Simulation summary

We ran PBE on a neutral vacancy on the Hf sublattice (V_Hf) (site 1 of 2) in tetragonal ordered Hf0.75Zr0.25O2 (I-42m, #121) (24-atom supercell, elemental reference states) and found that its energy of formation is 15.94 eV. We ran PBE+D3(BJ) on orthorhombic hafnium zirconium titanium sulfide (HfZr2TiS8) (Amm2, #38) and found that its mean atomic volume is 22.0 Å³ per atom. When Ba2CaPbNb4O12 (I4/mmm) is calculated with PBEsol, the electronic density of states near the Fermi level (within about 0.4 eV) is 0.265 states/eV per atom, the arithmetic mean of the Voigt and Reuss shear moduli is 71.50 GPa, the E_Hill is 190.5 GPa, the highest Γ-point phonon frequency of the simulation cell is 710.5 cm⁻¹, the Hill-averaged Poisson ratio is 0.332 and the longitudinal sound speed in the polycrystalline material is 6.460 km/s. We ran PBE on the (010) surface of SnGeSi4 (Imm2) (8.0 Å film, hydrogen-capped) and found that its E_vac − E_CBM is 3.62 eV. When the (11-20) face of trigonal TiSiC2 (P3m1, #156) (6.4 Å thick layer) is calculated with vdW-DF-C09 (remark: doubtful: it includes the strain energy of another functional's geometry), the E_surf is 2.46 J m-2. We ran LDA on a neutral vacancy on the Ru sublattice (V_Ru) (next to 1 Ge, 6 Ru and 6 Si) in rhombohedral ordered RuGe0.25Si0.75 (R3, #146) (32 atoms/cell) and found that its average outward movement of the atoms coordinating the defect site is -0.058 Å and its maximum host-atom displacement Δr_max is 0.187 Å. When a Cu dopant on a Cd site (Cu_Cd) in tetragonal cadmium chloride (CdCl2) (P-4m2, #115) (1 out of 8) is calculated with HSE06, the theoretical HOMO-LUMO gap is 2.491 eV, the total magnetization of the cell is 1 Bohr magnetons and the largest local spin magnetic moment μ_spin is 0.698 Bohr magnetons. We ran PBEsol on the (100) face of monoclinic intermetallic PdNi4 (C2/m, #12) (10.8 Å thick layer) and found that its work function is 4.94 eV. When orthorhombic Ag2PAs2Br (Pmn21, #31) is calculated with PBE, the mean atomic volume is 25.9 Å³ per atom. When ZrO2 (Pca21) is calculated with HSE06@PBE, the theoretical largest Eg near the Fermi energy is 5.918 eV and the theoretical HOMO-LUMO gap is 5.918 eV. Experimentally, ZrO2 (phase not stated) has a band gap of 5.8 eV (indirect). We ran PBEsol on a Li dopant on a Zn site (Li_Zn) (site 3 of 3) in trigonal Mg3Zn3S5Se (P3m1, #156) (1 out of 9) and found that its theoretical largest Eg near the Fermi energy is 1.993 eV and its theoretical HOMO-LUMO gap is 0.000 eV. When N substituting for C (site 7 of 8) in SnSi7C8 (R3m) (12.5% N) is calculated with PBE (remark: doubtful), the total magnetization of the cell is 0.344 Bohr magnetons and the largest local spin magnetic moment μ_spin is 0.087 Bohr magnetons. We ran PET-OMat-S+D3(BJ) (machine-learned potential) on a neutral vacancy on the Se sublattice (V_Se) (next to 3 W) in trigonal WMo3S6Se2 (P3m1, #156) (36-atom supercell, elemental reference states) and found that its energy of formation is 2.97 eV. We ran PBE on MgScB4 (Pmmm) and found that its electronic density of states near the Fermi level (within about 0.4 eV) is 0.192 states/eV per atom. We ran PBE on a neutral vacancy on the Zn sublattice (V_Zn) in rhombohedral zinc gallium aluminum oxide (Zn2GaAl3O8) (R-3m, #166) (28 atoms/cell) and found that its theoretical largest Eg near the Fermi energy is 3.496 eV and its theoretical HOMO-LUMO gap is 0.000 eV. We ran PBEsol on AlGaI6O18 (P3) and found that its B0 is 40 GPa.